Computed values

EAM (force field) gives AlCu₂Ni₂ (space group I4/mmm) (+1% biaxial strain in the (001) plane) an energy difference ΔE with respect to the unstrained lattice of 0.369 meV atom⁻¹ and a ⟨σ_∥⟩ (tension positive) of 0.485 GPa.
DFT-r2SCAN gives Pd₅FeV₂ (space group I4/mmm) (remark: doubtful) a Hill-averaged shear modulus G_H of 72.60 GPa, a Young's modulus E in the Hill approximation of 190.7 GPa, an elastic modulus C11 of 218.7 GPa, an elastic modulus C12 of 145.1 GPa, an elastic modulus C13 of 137.6 GPa and an elastic modulus C33 of 258.8 GPa.
DFT-HSE06 predicts that PtNiHf₆ (space group Pm3̄) has a Poisson's ratio (Voigt–Reuss–Hill average) of 0.437.
DFT-PBEsol predicts that CdFeRhSc (space group I4̄m2) has a density of states within about 0.4 eV of the Fermi energy of 1.172 states/eV per atom, a spin polarization near the Fermi level of -66.82 % and a highest spin magnetic moment among all atomic sites of 2.068 μ_B.
DFT-PBEsol gives ZnCd₃Se₄ (space group P4̄m2) a K_0 of 55 GPa.
DFT-PBEsol predicts that CdAg₂GeS₄ (space group I4̄) has a minimum optical phonon frequency ω_min at the Γ point (imaginary modes negative) of 28.10 cm^-1.
EAM (force field) predicts that Ta7Mo (space group Cmmm) (remark: without LO-TO splitting) has an ω_max(Γ) of 183 cm^-1.
GW (G0W0@PBEsol) predicts that Zn2GeSeS3 (space group Cm) has a calculated direct gap E_g,dir of 3.333 eV.
DFT-r2SCAN predicts that NbCu2 (space group I4/mmm) has a minimum optical phonon frequency ω_min at the Γ point (imaginary modes negative) of 157.9 cm^-1.
DFT-r2SCAN predicts that Ba2SnO4 (space group Fddd) has a minimum optical phonon frequency ω_min at the Γ point (imaginary modes negative) of 44.84 cm^-1, a mean electronic dielectric constant ε_∞ of 3.372 and a static refractive index n(0) averaged over directions of 1.836.
GW (G0W0@HSE06) gives Zn₃CdMg₂Te₆ (space group P3m1) a calculated band-gap energy of 2.55 eV.
DFT-PBEsol predicts that MoZrSi (space group Pnma) (remark: without LO-TO splitting) has an ω_max(Γ) of 406 cm^-1.
rVV10 predicts that NbOFBr₂ (space group C2) has a K_0 of 18 GPa.
DFT-PBEsol predicts that Cu₂MgGeSe₃Te (space group Cm) (on the lattice of MgCu2SiSe3Te) has a calculated band-gap energy of 0.17 eV.
TM gives NiTa (space group Cmcm) a calculated band-gap energy of 0.00 eV.
r2SCAN+rVV10 predicts that CoSF (space group P3m1) (on the lattice of IrSF) has a nearest-neighbor distance averaged over all atoms of 2.175 angstrom and an average nearest-neighbor distance at the 6-coordinate Co site of 2.187 angstrom.
DFT-r2SCAN gives VCo2Zn (space group I4/mmm) a mass per unit volume of 8.468 g/cm³, a nearest-neighbor distance averaged over all atoms of 2.461 angstrom and an average distance from Zn to its 8 nearest neighbors of 2.462 angstrom.
DFT-r2SCAN predicts that CuAuCa (space group Imm2) (remark: without LO-TO splitting) has an ω_max(Γ) of 206 cm^-1.
DFT-HSE06 gives PbSi₆C₇ (space group R3m) a calculated band-gap energy of 0.88 eV.
DFT-HSE06 gives CsGeBr₃ (space group Pnma) an atomic volume of 35.6 A^3/atom.
DFT-r2SCAN gives Ti₂HfN₂ (space group Immm) an electron-phonon resistivity at 300 K of 22.4 μΩ·cm.
r2SCAN+rVV10 predicts that NbCo5 (space group Cmmm) has an atomic volume of 11.6 A^3/atom.
DFT-r2SCAN gives ZnPd₃ (space group P6̄m2) a calculated band-gap energy of 0.00 eV.
DFT-PBEsol gives gamma-PbGe₄O₉ a minimum optical phonon frequency ω_min at the Γ point (imaginary modes negative) of 52.13 cm^-1.